DFT results

* rhombohedral Sn2Cd2SSe3 (R3m, No. 160): LDA (remark: doubtful: it includes the strain energy of another functional's geometry) formation energy -0.5 eV per atom
* orthorhombic LaLuAg2Cu2Zn6 (Imm2, No. 44), under biaxial strain of +1.6% in the (010) plane, other dimensions fixed: SevenNet-l3i5 (machine-learned potential) (remark: without LO-TO splitting) highest zone-center phonon 215 cm⁻¹
* tetragonal aluminum nitride (P42/mnm, No. 136), biaxially strained by +1% in the (110) plane: r2SCAN lowest optical phonon at the zone centre (negative if imaginary) 134.2 cm⁻¹, mean lattice thermal conductivity at 300 K 229.7 W/(m K), lattice thermal conductivity across the c axis at 300 K 199.3 W/(m K), lattice thermal conductivity along the c axis at 300 K 290.6 W/(m K), mean lattice thermal conductivity at 300 K with a single isotope of each element 229.9 W/(m K); vs experiment: unstrained AlN (P63mc): thermal conductivity 170 W/(m K) (packaging ceramic); unstrained AlN (wurtzite, P63mc): thermal conductivity 2.5 W/(cm K) (single crystal, 300 K), thermal conductivity 260 W/(m K)
* rhombohedral Ge4SnTe5 (R-3m, No. 166): PET-MAD-S 1.6 (machine-learned potential) shear modulus (Hill average) 31.80 GPa, Young's modulus (Hill average) 77.38 GPa, elastic constant C11 86.42 GPa, elastic constant C12 16.42 GPa, elastic constant C13 33.35 GPa, elastic constant C33 70.96 GPa